DFT-PBEsol gives a slab cut parallel to the (001) plane of ZrWSi (thickness: approx. 8 Å, indexing: ordered cell, substitution: Hf for outermost Zr) a density of electronic states g(E) within roughly 0.2 eV on either side of the Fermi level of 0.638 states/eV per atom.

DFT (LDA) predicts that D022 VAl₃ (100) (thickness t = 7.5 Å) has a density of electronic states g(E) within roughly 0.2 eV on either side of the Fermi level of 0.717 states/eV per atom, a spin polarization near E_F of -0.83 % and a largest atomic spin magnetic moment of 0.716 Bohr magnetons.

WC predicts that PdNiCu₄ (space group P4/mmm) has a density of electronic states g(E) within roughly 0.2 eV on either side of the Fermi level of 0.473 states/eV per atom.

DFT-HSE06 gives Ba₅Mg (space group P4/mmm) a density of electronic states g(E) within roughly 0.2 eV on either side of the Fermi level of 1.280 states/eV per atom.

DFT-PBEsol predicts that Ir₂PdNi (112̄0) (space group R3̄m) (thickness t = 8.1 Å) has a density of electronic states g(E) within roughly 0.2 eV on either side of the Fermi level of 1.588 states/eV per atom.

DFT-r2SCAN gives Zr₆CO₂ (101̄0) (space group P3̄1m) (thickness t = 19.5 Å) a density of electronic states g(E) within roughly 0.2 eV on either side of the Fermi level of 0.743 states/eV per atom.

DFT (LDA) gives the (100) surface of Mg2Rh3In (space group Cmmm) (11.0 Å film) a density of electronic states g(E) within roughly 0.2 eV on either side of the Fermi level of 0.541 states/eV per atom.

DFT-r2SCAN predicts that Ag₂AuIn (112̄0) (space group P3m1) (thickness t = 7.5 Å) (remark: doubtful) has a density of electronic states g(E) within roughly 0.2 eV on either side of the Fermi level of 0.255 states/eV per atom.

DFT-HSE06 gives Ti₂GaC MAX phase (101̄0) (space group P6₃/mmc) (thickness t = 13.2 Å) a density of electronic states g(E) within roughly 0.2 eV on either side of the Fermi level of 0.358 states/eV per atom.

DFT-PBEsol gives the (100) surface of CoSn2 (space group I4/mcm) (9.4 Å film) a density of electronic states g(E) within roughly 0.2 eV on either side of the Fermi level of 0.728 states/eV per atom.

optB88-vdW gives a slab cut parallel to the (112̄0) plane of LaYCu₂Si₂ (thickness: approx. 8 Å, indexing: ordered cell) a density of electronic states g(E) within roughly 0.2 eV on either side of the Fermi level of 0.387 states/eV per atom.

DFT-HSE06 gives V₃WAl₂C₂ (112̄0) (space group P3m1) (thickness t = 5.8 Å) a density of electronic states g(E) within roughly 0.2 eV on either side of the Fermi level of 0.416 states/eV per atom.

r2SCAN+SOC gives TaMn (space group Pm3̄m) a density of electronic states g(E) within roughly 0.2 eV on either side of the Fermi level of 0.225 states/eV per atom.

optB88-vdW gives LaPdAuIn (112̄0) (space group R3m) (thickness t = 4.7 Å) a density of electronic states g(E) within roughly 0.2 eV on either side of the Fermi level of 0.571 states/eV per atom.

vdW-DF3-opt1 predicts that a slab cut parallel to the (001) plane of Mo₂Pd₃ (t_film ≈ 10 Å, surface ∥ parent {100}_cubic, outermost Pd → Ni) has a density of electronic states g(E) within roughly 0.2 eV on either side of the Fermi level of 1.083 states/eV per atom.

DFT-HSE06 predicts that YFePdSi₂ (100) (space group I4̄m2) (thickness t = 7.9 Å) has a density of electronic states g(E) within roughly 0.2 eV on either side of the Fermi level of 0.315 states/eV per atom, a spin polarization near E_F of 28.33 % and a largest atomic spin magnetic moment of 2.577 Bohr magnetons.

DFT-HSE06 predicts that CrRu₃ (space group P6̄m2) has a density of electronic states g(E) within roughly 0.2 eV on either side of the Fermi level of 0.758 states/eV per atom and an average v_F of 5.613 10⁵ m/s.

DFT-PBEsol gives Sc₂RuPd (110) (space group P4/mmm) (thickness t = 9.1 Å) a density of electronic states g(E) within roughly 0.2 eV on either side of the Fermi level of 0.647 states/eV per atom.

WC gives SrCaAg (110) (space group I4mm) (thickness t = 10.7 Å) a density of electronic states g(E) within roughly 0.2 eV on either side of the Fermi level of 0.906 states/eV per atom.

DFT-PBEsol predicts that the (10-10) surface of Mg2Pd3Sb (space group P-3m1) (7.8 Å film) has a density of electronic states g(E) within roughly 0.2 eV on either side of the Fermi level of 0.393 states/eV per atom.

r2SCAN+SOC predicts that LaCuAlSi₂ (100) (space group I4̄m2) (thickness t = 8.1 Å) (remark: doubtful) has a density of electronic states g(E) within roughly 0.2 eV on either side of the Fermi level of 0.305 states/eV per atom.

r2SCAN+D3(BJ)-ATM gives Y3Sb2Se (space group P-3m1) a density of electronic states g(E) within roughly 0.2 eV on either side of the Fermi level of 0.305 states/eV per atom.

optB86b-vdW predicts that the (110) surface of CuAuSn (space group F-43m) (10.7 Å film) (remark: doubtful) has a density of electronic states g(E) within roughly 0.2 eV on either side of the Fermi level of 0.394 states/eV per atom.

DFT-PBEsol predicts that alpha-Cu₃V₂O₈ (001) (thickness t = 18.2 Å) has a density of electronic states g(E) within roughly 0.2 eV on either side of the Fermi level of 0.361 states/eV per atom, a spin polarization near E_F of -71.11 % and a largest atomic spin magnetic moment of 0.499 Bohr magnetons.

DFT-HSE06 predicts that Pd₃Au₃Cu₂ (100) (space group Immm) (thickness t = 7.8 Å) has a density of electronic states g(E) within roughly 0.2 eV on either side of the Fermi level of 0.281 states/eV per atom.

BEEF-vdW gives PtNi₃ (112̄0) (space group R3̄m) (thickness t = 3.9 Å) a density of electronic states g(E) within roughly 0.2 eV on either side of the Fermi level of 1.653 states/eV per atom, a spin polarization near E_F of -71.90 % and a largest atomic spin magnetic moment of 0.831 Bohr magnetons.

HSE12 gives Ti₂Fe (space group I4/mmm) a density of electronic states g(E) within roughly 0.2 eV on either side of the Fermi level of 0.599 states/eV per atom and an average v_F of 3.687 10⁵ m/s.

DFT-HSE06 gives Sc₃PtZn₃Si₂ (101̄0) (space group P6̄2m) (thickness t = 22.5 Å) a density of electronic states g(E) within roughly 0.2 eV on either side of the Fermi level of 0.268 states/eV per atom.

optPBE-vdW predicts that VMnCoSi (space group F4̄3m) has a density of electronic states g(E) within roughly 0.2 eV on either side of the Fermi level of 0.855 states/eV per atom, an average v_F of 1.827 10⁵ m/s, a spin polarization near E_F of 80.05 % and a largest atomic spin magnetic moment of 0.624 Bohr magnetons.

DFT-r2SCAN predicts that the (110) surface of MgRh3In2 (space group P4/mmm) (4.5 Å film) has a density of electronic states g(E) within roughly 0.2 eV on either side of the Fermi level of 0.718 states/eV per atom.

r2SCAN+SOC predicts that V₄NiGa (space group Cmmm) has a density of electronic states g(E) within roughly 0.2 eV on either side of the Fermi level of 0.671 states/eV per atom.

DFT-HSE06 predicts that Y₂Pt₆Al (space group C2/m) has a density of electronic states g(E) within roughly 0.2 eV on either side of the Fermi level of 0.352 states/eV per atom.